DFT results

Within HSE06 on r2SCAN geometries, an O atom (bonded to 2 Ga and 1 Zn at 1.81 to 1.95 Å) (the higher in coupling of 2 such) in a-Ga-Zn-O (cation ratio Ga:Zn = 1:1) (defect-free quenched configuration #4) (remark: such values missed their lab check; a learned potential made the glass) is found to have a C_Q(¹⁷O) of 5.34 MHz. An O atom (bonded to 1 In, 1 Ga and 1 Zn; 3.56 Å from the defect) at an O vacancy with one H 2.1 Å away (charge -1; as H on metal; the missing O was bonded to 1 Ga and 2 Zn; the metals nearest to the vacant site are Zn at 1.4 Å, Ga at 1.6 Å, Zn at 2.8 Å, Zn at 3.4 Å and Zn at 3.6 Å) in a-InGaZnO4 was studied in LAK on r2SCAN geometries (remark: such values missed their lab check; a learned potential made the glass; metals trap two of the electrons, and in HSE06 such forms are almost never as stable as charge +1), where its C_Q(¹⁷O) equals 4.67 MHz. An O atom (bonded to 2 In and 2 Zn; 3.66 Å from the defect) at an O vacancy (charge +2; the missing O was bonded to 3 In and 1 Ga; nearest metals In at 2.2 Å, In at 2.3 Å, In at 2.5 Å, Ga at 2.6 Å and Ga at 3.1 Å) in amorphous multicomponent oxide with In, Ga and Zn cations in a mole ratio of 2:1:3 was studied in DFT (r2SCAN) (remark: such values missed their lab check; a learned potential made the glass; the sign means little, as η is near 1), where its C_Q(¹⁷O) equals 2.95 MHz and its asymmetry ηQ of the quadrupole coupling tensor equals 0.97. An O atom (bonded to 3 Ga at 1.85 to 1.97 Å) (the lower in coupling of 2 such) in a-Ga-Zn-O (cation ratio Ga:Zn = 2:1) (defect-free quenched configuration #3) was studied in HSE06 on r2SCAN geometries (remark: such values missed their lab check; a learned potential made the glass), where its C_Q(¹⁷O) equals 4.43 MHz. Within LAK on r2SCAN geometries, an O atom (neighbours In at 2.11 Å (which has 5 O), In at 2.16 Å (5 O), In at 2.19 Å (6 O), In at 2.31 Å (6 O); 2.42 Å from the defect) at an O vacancy (charge 0; the missing O was bonded to 4 In; nearest metals In at 2.0 Å, In at 2.0 Å, In at 2.5 Å, In at 2.6 Å and In at 3.3 Å) in a-In-Zn-O (cation ratio In:Zn = 2:1) (remark: such values missed their lab check; a learned potential made the glass; it may ionize in a larger cell; includes a lasting rearrangement of the glass; the sign means little, as η is near 1) is found to have a C_Q(¹⁷O) of -2.40 MHz and an asymmetry ηQ of the quadrupole coupling tensor of 0.94. Within LAK on r2SCAN geometries, an O atom (bonded to 1 In and 2 Ga; 1.53 Å from the defect) at an O vacancy with one H 4.4 Å away (charge +1; as H on metal; the missing O was bonded to 1 In and 2 Ga; the metals nearest to the vacant site are Ga at 2.1 Å, Ga at 2.5 Å, In at 2.7 Å, In at 3.1 Å and Ga at 3.2 Å) in amorphous In-Ga oxide (In:Ga = 2:1) (remark: such values missed their lab check; a learned potential made the glass; the sign means little, as η is near 1) is found to have a C_Q(¹⁷O) of -4.75 MHz. An O atom (bonded to 4 Zn at 1.92 to 1.98 Å) in amorphous In-Zn oxide (In:Zn = 1:5) (defect-free, quenched sample 3) was studied in HSE06 on r2SCAN geometries (remark: such values missed their lab check; a learned potential made the glass; the sign means little, as η is near 1), where its C_Q(¹⁷O) equals -2.33 MHz. Within HSE06 on r2SCAN geometries, an O atom (bonded to 3 In; 3.81 Å from the defect) at interstitial H (charge +1; as a hydroxyl; nearest metals Zn at 2.3 Å, In at 2.4 Å, In at 2.4 Å, In at 2.6 Å and In at 3.7 Å) in a-In-Zn-O (cation ratio In:Zn = 5:1) (remark: such values missed their lab check; a learned potential made the glass) is found to have a C_Q(¹⁷O) of 6.16 MHz. Within HSE06 on r2SCAN geometries, an O atom (bonded to 3 Ga at 1.84 to 2.04 Å) in amorphous Ga2O3 (defect-free, quenched sample 5) (remark: such values missed their lab check; a learned potential made the glass) is found to have a C_Q(¹⁷O) of 5.77 MHz. Within DFT (r2SCAN), an O atom (bonded to 1 In and 2 Ga; 3.44 Å from the defect) at an O vacancy (charge 0; the missing O was bonded to 1 In and 2 Ga; nearest metals Ga at 1.2 Å, In at 2.2 Å, Ga at 2.6 Å, Ga at 2.8 Å and Ga at 3.5 Å) in amorphous In-Ga oxide (In:Ga = 1:2) (remark: such values missed their lab check; a learned potential made the glass) is found to have a C_Q(¹⁷O) of 5.06 MHz and an asymmetry ηQ of the quadrupole coupling tensor of 0.87. An O atom (neighbours Ga at 1.93 Å (which has 4 O), Ga at 1.99 Å (4 O), In at 2.19 Å (5 O), In at 2.36 Å (6 O); 2.33 Å from the defect) at an O vacancy holding one H (charge +1; as H on metal; the missing O was bonded to 1 In and 2 Ga; nearest metals Ga at 1.9 Å, Ga at 2.1 Å, In at 2.2 Å, Ga at 3.6 Å and Ga at 3.6 Å) in amorphous In-Ga oxide (In:Ga = 1:5) was studied in HSE06 on r2SCAN geometries (remark: such values missed their lab check; a learned potential made the glass), where its C_Q(¹⁷O) equals 3.43 MHz and its asymmetry ηQ of the quadrupole coupling tensor equals 0.49. Within HSE06 on r2SCAN geometries, an O atom (bonded to 3 Ga; 3.53 Å from the defect) at interstitial H (charge +1; as a hydroxyl; nearest metals Ga at 2.3 Å, Ga at 2.4 Å, Ga at 2.7 Å, Ga at 2.9 Å and Ga at 3.1 Å) in a-Ga-Zn-O (cation ratio Ga:Zn = 5:1) (remark: such values missed their lab check; a learned potential made the glass) is found to have a C_Q(¹⁷O) of 5.34 MHz. Within DFT (r2SCAN), an O atom (bonded to 2 Ga and 1 Zn; 3.40 Å from the defect) at interstitial H (charge -1; as a hydroxyl; nearest metals Ga at 2.5 Å, In at 2.6 Å, In at 2.7 Å, In at 3.0 Å and In at 3.2 Å) in amorphous multicomponent oxide with In, Ga and Zn cations in a mole ratio of 2:3:1 (remark: such values missed their lab check; a learned potential made the glass; it may ionize in a larger cell; metals trap two of the electrons, and in HSE06 such forms are almost never as stable as charge +1) is found to have a C_Q(¹⁷O) of -4.74 MHz and an asymmetry ηQ of the quadrupole coupling tensor of 0.70. An O atom (bonded to 2 In and 1 Ga; to 3 In and 1 Ga without the defect; 3.69 Å from the defect) at interstitial H (charge -1; as a hydroxyl; nearest metals Ga at 2.4 Å, Ga at 2.6 Å, Ga at 2.6 Å, In at 2.7 Å and In at 3.4 Å) in a-In-Ga-O (cation ratio In:Ga = 1:1) was studied in HSE06 on r2SCAN geometries (remark: such values missed their lab check; a learned potential made the glass; metals trap two of the electrons, and in HSE06 such forms are almost never as stable as charge +1), where its C_Q(¹⁷O) equals 5.80 MHz. An O atom (bonded to 1 In and 3 Zn; 2.84 Å from the defect) at an O vacancy holding one H (charge -1; as H on metal; the missing O was bonded to 4 Zn; nearest metals Zn at 1.8 Å, Zn at 1.8 Å, Zn at 2.0 Å, Zn at 2.1 Å and Zn at 2.9 Å) in a-In-Zn-O (cation ratio In:Zn = 1:2) was studied in DFT (r2SCAN) (remark: such values missed their lab check; a learned potential made the glass; it may ionize in a larger cell; metals trap two of the electrons, and in HSE06 such forms are almost never as stable as charge +1), where its C_Q(¹⁷O) equals -2.21 MHz and its asymmetry ηQ of the quadrupole coupling tensor equals 0.72. An O atom (bonded to 3 In and 1 Zn; 3.00 Å from the defect) at interstitial H (charge +1; as a hydroxyl; nearest metals Zn at 2.5 Å, In at 2.6 Å, In at 2.7 Å, Zn at 2.9 Å and In at 3.1 Å) in amorphous multicomponent oxide with In, Ga and Zn cations in a mole ratio of 2:1:2 was studied in DFT (r2SCAN) (remark: such values missed their lab check; a learned potential made the glass; the sign means little, as η is near 1), where its C_Q(¹⁷O) equals -3.14 MHz and its asymmetry ηQ of the quadrupole coupling tensor equals 0.96.